Calculated properties

HgZn₅S₆ (Pm)
functional: rSCAN
mean electron effective mass: 0.18 m_e

ordered Sc₀.₇₅In₀.₂₅N (I4/mmm)
functional: PBEsol
mean electron effective mass: 0.27 m_e

PbHgSe₂ (R3m)
functional: r²SCAN+D3(BJ)
mean electron effective mass: 0.61 m_e

tetragonal BiFeO₃, (001) plane strained biaxially by +1.6%
functional: rev-vdW-DF2
mean electron effective mass: 1.95 m_e

perovskite YCrO₃, +2% (100) biaxial strain, out-of-plane dimension fixed
functional: r²SCAN
remark: not the ground state; doubtful
mean electron effective mass: 1.54 m_e

Y₃GaO₆ (Cmc2₁), uniaxial [001] strain of -0.5%
functional: PBEsol
mean electron effective mass: 0.46 m_e

Mg₂SiO₄ (P3̄m1), uniaxial [0001] strain of +1%
functional: PBE+D3(BJ)
mean electron effective mass: 0.40 m_e

K₅Sr₂P₃ (Fmmm)
functional: LDA
mean electron effective mass: 0.19 m_e

Cs2HfS3 (P21/m), -2.25% uniaxial strain along [001], other dimensions held
functional: GLLB-SC
mean electron effective mass: 0.80 m_e

Ca₃SiSe (Imma), (001) plane strained biaxially by -3%
functional: PBEsol
remark: doubtful: the gap is so narrow that the bands may be inverted
mean electron effective mass: 0.57 m_e

CdZnS2 (P3m1), +2.4% biaxial strain in the (10-10) plane, other dimensions held
functional: mBJ
mean electron effective mass: 0.29 m_e

TiSiC₂ (P3m1)
functional: LDA
remark: doubtful
mean electron effective mass: 0.77 m_e